{"formula": "gas-phase conversion of RuCl₄ to Ru(SiH₃)Cl₃ via silylation by SiH₄ with release of HCl", "xc": "ωB97X-D3(BJ)", "remark": "a species has a lower, rearranged form", "distance between the newly bonded Ru and Si atoms in the first product [Å]": 2.36, "Mayer bond order of the new Ru-Si bond in the first product": 0.94, "Hirshfeld charge of Ru in the first product [e]": 0.43}
{"formula": "gas-phase silylation Ru(acac)2(CO)2 + SiH4 → Ru(SiH3)(acac)(CO)2 + Hacac", "case": "Hacac: acetylacetone (enol), acac: acetylacetonate", "xc": "ωB97X-D3(BJ)", "distance between the newly bonded Ru and Si atoms in the first product [Å]": 2.30, "Mayer bond order of the new Ru-Si bond in the first product": 1.08, "Hirshfeld charge of Ru in the first product [e]": 0.31, "r_H–O (new bond in product 2) [Å]": 1.01, "BO_Mayer(H–O) of the new bond in product 2": 0.86}
{"formula": "the gas-phase silylation Ru(EtCp)(dmpd) + SiH4 → Ru(SiH3)(dmpd) + EtCpH", "case": "EtCpH: 1-ethylcyclopentadiene, dmpd: 2,4-dimethylpentadienyl", "xc": "ωB97X-D3(BJ)", "distance between the newly bonded Ru and Si atoms in the first product [Å]": 2.38, "Mayer bond order of the new Ru-Si bond in the first product": 0.92, "Hirshfeld charge of Ru in the first product [e]": 0.33, "r_H–C (new bond in product 2) [Å]": 1.11, "BO_Mayer(H–C) of the new bond in product 2": 0.92}
{"formula": "gas-phase conversion of RuF₅ to Ru(SiH₃)F₄ via silylation by SiH₄ with release of HF", "xc": "ωB97X-D3(BJ)", "remark": "spin-contaminated; a species has a lower, rearranged form; a species is a high-lying doublet, not what would really form", "distance between the newly bonded Ru and Si atoms in the first product [Å]": 2.41, "Mayer bond order of the new Ru-Si bond in the first product": 0.87, "Hirshfeld charge of Ru in the first product [e]": 0.74}
{"formula": "the gas-phase silylation Ru(CH3)Cp(CO)2 + Si2H6 → Ru(SiH3)Cp(CO)2 + SiH3CH3", "xc": "ωB97X-D3(BJ)", "distance between the newly bonded Ru and Si atoms in the first product [Å]": 2.36, "Mayer bond order of the new Ru-Si bond in the first product": 0.90, "Hirshfeld charge of Ru in the first product [e]": 0.25, "r_Si–C (new bond in product 2) [Å]": 1.87, "BO_Mayer(Si–C) of the new bond in product 2": 1.10, "Hirshfeld charge of the silicon atom in the second product [e]": 0.31}